r2SCAN gives AcPa2O6 (space group P-3m1) a magnetisation of 0.089 T and a spin polarisation at Fermi level of 100 %. r2SCAN predicts that MoNi12Sb3 (space group P4/mmm) has a magnetisation of 0.16 T and a spin polarisation at Fermi level of 7 %. r2SCAN predicts that Ti4NiGe3 (space group I4/mcm) has a magnetisation of 0.32 T and a spin polarisation at Fermi level of 1 %. r2SCAN predicts that Na4LaCe3S8 (space group R-3m) has a magnetisation of 0.029 T. r2SCAN+U+rVV10 gives CsFePuCl6 (space group C2) a magnetisation of 0.038 T. r2SCAN predicts that Nb3Au (space group Pm-3n) has a magnetisation of 0.11 T and a spin polarisation at Fermi level of 14 %. r2SCAN predicts that NiPt2Ag (space group R-3m) has a magnetisation of 0.28 T and a spin polarisation at Fermi level of -43 %. r2SCAN+rVV10 predicts that KTl2Np3S8 (space group R3m) has a magnetisation of 0.22 T and a spin polarisation at Fermi level of 93 %. r2SCAN predicts that Fe2Pd8Au (space group Immm) has a magnetisation of 0.63 T and a spin polarisation at Fermi level of -47 %. r2SCAN predicts that Ti3Nb3Ge2 (space group R32) has a magnetisation of 0.11 T and a spin polarisation at Fermi level of 6 %. r2SCAN+U gives Cs3Sr2NpO6 (space group C2/m) a magnetisation of 0.096 T. r2SCAN+U predicts that KUCl6 (space group C2) has a magnetisation of 0.040 T. r2SCAN+U gives ThNp2F11 (space group Ibam) a magnetisation of 0.32 T and a spin polarisation at Fermi level of 100 %. r2SCAN+rVV10 predicts that C8H20Cl4O6Tc (space group Fdd2) has a magnetisation of 0.088 T. r2SCAN gives ZrTiFe (space group Imma) a magnetisation of 0.048 T and a spin polarisation at Fermi level of 34 %. r2SCAN gives Ni2Pt (space group Immm) a magnetisation of 0.64 T and a spin polarisation at Fermi level of -74 %. r2SCAN gives Sr2PtAlO6 (space group R-3m) a magnetisation of 0.095 T and a spin polarisation at Fermi level of -52 %. r2SCAN gives Fe3RuRh12 (space group P4/mmm) a magnetisation of 0.21 T and a spin polarisation at Fermi level of -1 %. r2SCAN predicts that Ba8Nb7O24 (space group P3m1) has a magnetisation of 0.008 T and a spin polarisation at Fermi level of 16 %. r2SCAN+rVV10 predicts that SrPuI4 (space group C2/m) has a magnetisation of 0.27 T and a spin polarisation at Fermi level of 100 %. r2SCAN+rVV10 gives La3CTe (space group P21/m) a magnetisation of 0.063 T and a spin polarisation at Fermi level of -29 %. r2SCAN predicts that Ta3Cr2Ru (space group P4/mmm) has a magnetisation of 0.11 T and a spin polarisation at Fermi level of -45 %. r2SCAN predicts that EuOsO4 (space group P-1) has a magnetisation of 0.92 T and a spin polarisation at Fermi level of 82 %. r2SCAN predicts that BaBeNpS4 (space group P21/m) has a magnetisation of 0.22 T.